Computed values

## regular Si-Si bond near the SiO2/Si0.75Ge0.25(001) interface with Si0.75Ge0.25 strained to Si, Si0.75Ge0.25 side of interface 1, d = 1.5 Å
DFT (r2SCAN) results
remark: one site in one model; shallow levels aren't counted
stable charge state for EF from EV to EC in Si0.75Ge0.25: 0.00 e